compound	symmetry	case	method	remark	result
CuAu₂Y₃Mg₃	P-62m	-	SCAN+rVV10	doubtful: it includes the strain energy of another functional's geometry	E_f -0.72 eV per atom
Au6Cu3Ga2	P-1	neutral Au-on-Ga antisite, 33-atom cell, from the pure elements	LDA	doubtful: it includes the strain energy of another functional's geometry	formation energy 0.56 eV